First-principles data

Calculations on the initial uptake of bis(ethylcyclopentadienyl)ruthenium after the inhibitor trimethoxy(propyl)silane (100 Pa; a layer with a one-molecule gap in each cell wherever it stays) on Ru(0001) (bare) against a-Si<sub>3</sub>N<sub>4</sub> terminated by NH<sub>2</sub> at 4.3 per nm² and NH at 4.3 per nm² (precursor at 10 Pa) with transition-state theory on rev-vdW-DF2//r2SCAN+rVV10 (no better than guessing on published processes) (remark: this method missed its lab check on sticking probabilities; first steps on ideal surfaces, not a film's selectivity; one patch of a glass that a learned potential made; the slab has a lower form; this approach missed its lab check on selectivity; uptake on Si3N4 is rough) yield a log10 of the relative uptake rate on Ru(0001) versus Si<sub>3</sub>N<sub>4</sub> at 150 °C of 24.3, a log10 of the relative uptake rate on Ru(0001) versus Si<sub>3</sub>N<sub>4</sub> at 250 °C of 20.7 and a log10 of the relative uptake rate on Ru(0001) versus Si<sub>3</sub>N<sub>4</sub> at 350 °C of 18.2.